Calculated properties

* Pt₅YSi (space group P4/mmm): r2SCAN with the RPA's correction mean formation energy of a set of vacancies (RPA-corrected) 1.73 eV
* B2 AlNi (space group Pm3̄m): r2SCAN with the RPA's correction mean formation energy of a set of vacancies (RPA-corrected) 1.06 eV
* β′-ZnAg: r2SCAN with the RPA's correction mean formation energy of a set of vacancies (RPA-corrected) 0.65 eV
* L12 Co₃Ta (space group Pm3̄m): r2SCAN with the RPA's correction mean formation energy of a set of vacancies (RPA-corrected) 2.40 eV
* Fe13Si3 (space group Pm-3m): r2SCAN with the RPA's correction mean formation energy of a set of vacancies (RPA-corrected) 1.32 eV
* Pd2CuIn (space group I4/mmm): r2SCAN with the RPA's correction mean formation energy of a set of vacancies (RPA-corrected) 1.37 eV
* AlIr₂Ge₂ (space group P3̄m1): r2SCAN with the RPA's correction mean formation energy of a set of vacancies (RPA-corrected) 1.32 eV